Calculated properties

formula	system	functional	remark	nuclear quadrupole interaction constant C_Q(¹¹⁵In) [MHz]
a-InGaZnO (In:Ga:Zn = 4:2:3)	In atom (bonded to 5 O at 2.08 to 2.25 Å), pristine, quenched model 5	r2SCAN with semicore states	such values missed their lab check, which had only other elements; a learned potential made the glass	370